DFT results

r2SCAN run on Ba2Lu2O5 (space group P4/mmm) finished: average electron effective mass = 0.68 m₀
r2SCAN+rVV10 run on Y₂ZnGeO₆ (space group R-3) finished: average electron effective mass = 0.51 m₀
AM05 run on PdRb₂SeS (space group C2/m) (remark: doubtful) finished: average electron effective mass = 0.66 m₀
r2SCAN run on Si2Se3S (space group C2) finished: average electron effective mass = 0.50 m₀
r2SCAN+D3(BJ)-ATM run on sodium azide (NaN₃) (space group I4/mcm) finished: average electron effective mass = 0.97 m₀
r2SCAN run on LiSb₃O₄Cl₂ (space group Amm2) finished: average electron effective mass = 0.57 m₀
r2SCAN+D4 run on BiLaO₂S (space group P2₁/m) finished: average electron effective mass = 0.87 m₀
r2SCAN run on Cd₈S₆TeSe (space group Pm) finished: average electron effective mass = 0.14 m₀
LDA run on Cs2PoBr5Cl (space group I4mm) finished: average electron effective mass = 0.46 m₀
PBEsol run on Al₂CF₂ (space group P-3m1) finished: average electron effective mass = 0.52 m₀
HISS run on bismuth niobate (BiNbO₄) (space group Cmc2₁) (remark: doubtful) finished: average electron effective mass = 0.94 m₀
WC run on Ag₃NaK₄O₄ (space group I-42m) finished: average electron effective mass = 0.25 m₀